We ran DFT (r2SCAN) on Sr2PdPtIn4 (Amm2) and found that its imaginary part of the interband dielectric function at 3 eV is 11 and its imaginary part of the interband dielectric function at 5 eV is 4.0. We ran DFT (r2SCAN) on DyMn6Ge6 (P6/mmm) and found that its imaginary part of the interband dielectric function at 3 eV is 18 and its imaginary part of the interband dielectric function at 5 eV is 13. We ran DFT (r2SCAN) on PdSnAs2 (C2/m) and found that its imaginary part of the interband dielectric function at 0.5 eV is 27, its imaginary part of the interband dielectric function at 0.75 eV is 23, its imaginary part of the interband dielectric function at 1 eV is 24, its imaginary part of the interband dielectric function at 1.25 eV is 36, its imaginary part of the interband dielectric function at 1.5 eV is 31 and its imaginary part of the interband dielectric function at 2 eV is 24. When CaLaN (P3m1) is calculated with r²SCAN+rVV10, the imaginary part of the interband dielectric function at 0.5 eV is 32, the imaginary part of the interband dielectric function at 0.75 eV is 38, the imaginary part of the interband dielectric function at 1 eV is 26, the imaginary part of the interband dielectric function at 1.25 eV is 13, the imaginary part of the interband dielectric function at 1.5 eV is 8.8 and the imaginary part of the interband dielectric function at 2 eV is 5.5. When La3Cu2Si4 (C2/m) is calculated with DFT (r2SCAN), the imaginary part of the interband dielectric function at 0.5 eV is 29, the imaginary part of the interband dielectric function at 0.75 eV is 21, the imaginary part of the interband dielectric function at 1 eV is 21, the imaginary part of the interband dielectric function at 1.25 eV is 19, the imaginary part of the interband dielectric function at 1.5 eV is 20 and the imaginary part of the interband dielectric function at 2 eV is 15. We ran DFT (r2SCAN) on La2Ni4AgSb3 (P-4m2) and found that its imaginary part of the interband dielectric function at 0.5 eV is 71, its imaginary part of the interband dielectric function at 0.75 eV is 31, its imaginary part of the interband dielectric function at 1 eV is 24, its imaginary part of the interband dielectric function at 1.25 eV is 19, its imaginary part of the interband dielectric function at 1.5 eV is 16 and its imaginary part of the interband dielectric function at 2 eV is 15. When CaCo2SiB (I4mm) is calculated with DFT (r2SCAN), the imaginary part of the interband dielectric function at 3 eV is 14 and the imaginary part of the interband dielectric function at 5 eV is 7.2. When Hf2PtAu6 (C2/m) is calculated with DFT (r2SCAN), the imaginary part of the interband dielectric function at 3 eV is 15 and the imaginary part of the interband dielectric function at 5 eV is 9.0. When YbB6 (Pm-3m) is calculated with DFT (r2SCAN), the imaginary part of the interband dielectric function at 0.5 eV is 16, the imaginary part of the interband dielectric function at 0.75 eV is 22, the imaginary part of the interband dielectric function at 1 eV is 11, the imaginary part of the interband dielectric function at 1.25 eV is 6.2, the imaginary part of the interband dielectric function at 1.5 eV is 4.2 and the imaginary part of the interband dielectric function at 2 eV is 2.5. When Ta2InC (P63/mmc) is calculated with DFT (r2SCAN), the imaginary part of the interband dielectric function at 3 eV is 20 and the imaginary part of the interband dielectric function at 5 eV is 11. When Mg2Pd6Ag (P42/mnm) is calculated with DFT (r2SCAN), the imaginary part of the interband dielectric function at 3 eV is 10 and the imaginary part of the interband dielectric function at 5 eV is 5.0. When ZrV8W3 (P3m1) is calculated with DFT (r2SCAN), the imaginary part of the interband dielectric function at 3 eV is 21 and the imaginary part of the interband dielectric function at 5 eV is 16. We ran DFT (r2SCAN) on Zr4C2As (Cmcm) and found that its imaginary part of the interband dielectric function at 3 eV is 13 and its imaginary part of the interband dielectric function at 5 eV is 9.3. We ran DFT (r2SCAN) on Zr3Co2RhGa3 (P-62m) and found that its imaginary part of the interband dielectric function at 3 eV is 20 and its imaginary part of the interband dielectric function at 5 eV is 11. When Ba3Au2In3 (Cmcm) is calculated with DFT (r2SCAN), the imaginary part of the interband dielectric function at 0.5 eV is 58, the imaginary part of the interband dielectric function at 0.75 eV is 35, the imaginary part of the interband dielectric function at 1 eV is 28, the imaginary part of the interband dielectric function at 1.25 eV is 18, the imaginary part of the interband dielectric function at 1.5 eV is 14 and the imaginary part of the interband dielectric function at 2 eV is 13. We ran r²SCAN+rVV10 on SrSb2 (Cmm2) and found that its imaginary part of the interband dielectric function at 0.5 eV is 19, its imaginary part of the interband dielectric function at 0.75 eV is 22, its imaginary part of the interband dielectric function at 1 eV is 18, its imaginary part of the interband dielectric function at 1.25 eV is 18, its imaginary part of the interband dielectric function at 1.5 eV is 17 and its imaginary part of the interband dielectric function at 2 eV is 19. When Ti6In2CO (Fm-3m) is calculated with DFT (r2SCAN), the imaginary part of the interband dielectric function at 3 eV is 14 and the imaginary part of the interband dielectric function at 5 eV is 8.0. When Y2Pt2Bi (P4/mbm) is calculated with DFT (r2SCAN), the imaginary part of the interband dielectric function at 3 eV is 14 and the imaginary part of the interband dielectric function at 5 eV is 7.7. We ran DFT (r2SCAN) on NbCuSn (Pnma) and found that its imaginary part of the interband dielectric function at 3 eV is 15 and its imaginary part of the interband dielectric function at 5 eV is 13. We ran DFT (r2SCAN) on Y3NiCu3 (C2/m) and found that its imaginary part of the interband dielectric function at 3 eV is 8.6 and its imaginary part of the interband dielectric function at 5 eV is 5.5. We ran DFT (r2SCAN) on Ti2Co2Sn (R-3m) and found that its imaginary part of the interband dielectric function at 0.5 eV is 16, its imaginary part of the interband dielectric function at 0.75 eV is 14, its imaginary part of the interband dielectric function at 1 eV is 17, its imaginary part of the interband dielectric function at 1.25 eV is 23, its imaginary part of the interband dielectric function at 1.5 eV is 23 and its imaginary part of the interband dielectric function at 2 eV is 25. When PdAlTe2 (R3m) is calculated with r²SCAN+rVV10, the imaginary part of the interband dielectric function at 0.5 eV is 18, the imaginary part of the interband dielectric function at 0.75 eV is 35, the imaginary part of the interband dielectric function at 1 eV is 9.3, the imaginary part of the interband dielectric function at 1.25 eV is 8.2, the imaginary part of the interband dielectric function at 1.5 eV is 6.4 and the imaginary part of the interband dielectric function at 2 eV is 5.2. We ran DFT (r2SCAN) on CaPt4Ga6 (P-6m2) and found that its imaginary part of the interband dielectric function at 3 eV is 9.8 and its imaginary part of the interband dielectric function at 5 eV is 7.4. When MgAgAuIn (F-43m) is calculated with DFT (r2SCAN), the imaginary part of the interband dielectric function at 0.5 eV is 35, the imaginary part of the interband dielectric function at 0.75 eV is 25, the imaginary part of the interband dielectric function at 1 eV is 10, the imaginary part of the interband dielectric function at 1.25 eV is 9.2, the imaginary part of the interband dielectric function at 1.5 eV is 22 and the imaginary part of the interband dielectric function at 2 eV is 30. We ran DFT (r2SCAN) on Au5ZnGa (Cmcm) and found that its imaginary part of the interband dielectric function at 3 eV is 8.7 and its imaginary part of the interband dielectric function at 5 eV is 4.9. We ran r²SCAN+rVV10 on Eu3TaAs3O (Pnma) and found that its imaginary part of the interband dielectric function at 0.5 eV is 18, its imaginary part of the interband dielectric function at 0.75 eV is 12, its imaginary part of the interband dielectric function at 1 eV is 7.5, its imaginary part of the interband dielectric function at 1.25 eV is 4.5, its imaginary part of the interband dielectric function at 1.5 eV is 4.7 and its imaginary part of the interband dielectric function at 2 eV is 5.9. We ran DFT (r2SCAN) on Y2Mg3Ag2 (C2/m) and found that its imaginary part of the interband dielectric function at 3 eV is 5.9 and its imaginary part of the interband dielectric function at 5 eV is 4.0. When Hf2ZrCo (Pnma) is calculated with DFT (r2SCAN), the imaginary part of the interband dielectric function at 3 eV is 15 and the imaginary part of the interband dielectric function at 5 eV is 8.0. When K2SrZnBi2 (Pmc21) is calculated with r²SCAN+rVV10, the imaginary part of the interband dielectric function at 0.5 eV is 2.8, the imaginary part of the interband dielectric function at 0.75 eV is 3.0, the imaginary part of the interband dielectric function at 1 eV is 3.3, the imaginary part of the interband dielectric function at 1.25 eV is 3.7, the imaginary part of the interband dielectric function at 1.5 eV is 4.4 and the imaginary part of the interband dielectric function at 2 eV is 13. We ran DFT (r2SCAN) on Mg5Ag2Ga5 (C2/m) and found that its imaginary part of the interband dielectric function at 3 eV is 11 and its imaginary part of the interband dielectric function at 5 eV is 2.3. When BaPrMn2O5 (P4/mmm) is calculated with r²SCAN+U, the imaginary part of the interband dielectric function at 3 eV is 0.93 and the imaginary part of the interband dielectric function at 5 eV is 1.3. When Na2NiH5 (P4/mmm) is calculated with DFT (r2SCAN), the imaginary part of the interband dielectric function at 3 eV is 0.25 and the imaginary part of the interband dielectric function at 5 eV is 5.2.